Simulation summary

OH-terminated α-cristobalite SiO2(101) bearing 4.9 single Si–OH groups per square nanometer, In atom (in C2H6InO3; bonded to 2 C, and to O of the surface) of the adsorbed product of the step O-InMe2* + O3 → O-InMe(CH2-OOOH)* (earlier: InMe3 binds at O-H and loses Me as CH4), coverage 0.61 per nm²; r2SCAN+rVV10 (remark: the product may have lower forms); shortest bond length In-C 2.13 Å; longest bond length In-C 2.17 Å; bond length In-O (to the surface) 2.11 Å; height above the adsorbate-free surface's top heavy atom 1.3 Å
amorphous Al2O3 surface at a coverage of 7.2 F atoms per nm², In atom (bonded to 3 C, and to F of the surface) of intact adsorbed InMe3, coverage 0.90 per nm²; r2SCAN+rVV10 (remark: one small patch, and a learned potential made the glass; the surface is metastable, as it has a lower form; at best metastable, as a reacted form is lower; a bond of the surface opens); shortest bond length In-C 2.13 Å; longest bond length In-C 2.52 Å; bond length In-F (to the surface) 2.22 Å; height above the adsorbate-free surface's top heavy atom 1.3 Å